With r2SCAN on r2SCAN+rVV10 geometries, we obtain for an Al atom (bonded to 3 Cl, and to 3 O of the surface) of intact adsorbed AlCl3 on AlN(0001) with OH (θ = 3/4) and H2O (θ = 1/4) coadsorbed on separate top-layer Al atoms (coverage 1.00 per nm²) (remark: the slab has an unscreened polarization field; the surface is metastable, as it has a lower form; a bond of the surface opens) a ground-state Bader charge of Al of 2.48 e, a Bader charge of Al with the core hole (hole charge included) of 2.72 e and a change in adsorbate Bader electron population from the ground state to the core-hole state (overestimates electron transfer) of 0.28.